[DFT (r2SCAN)] SiC [F-43m], slip by 1/6[11-2] on (111), in the glide set, under 3% compressive strain along the plane's normal, counting the work against that constant stress: length of the slip vector, b = 1.778 Å